formula & space group & method & rigidity modulus [GPa] & E [GPa] \\
\hline
Li$_2$SrBr$_4$ & C2/m, monoclinic & r²SCAN & 6 & 16 \\
Hf2N & I41/amd & r²SCAN & 98 & 251 \\
MoO$_3$ & P2/c, monoclinic & r²SCAN & 41 & 88 \\
heterogenite-2H (CoO$_2$H) & - & r2SCAN+rVV10 & 74 & 200 \\